DFT results

Crystal, Symmetry, Case, Functional, Energy in RPBE above the lower structure in its try's report [meV per atom]
D03 Fe3Ga, Fm-3m, compare: structure, RPBE against the same structure relaxed again, 50
AlPO₄, I4/m, compare: structure, RPBE against the same structure relaxed again, 341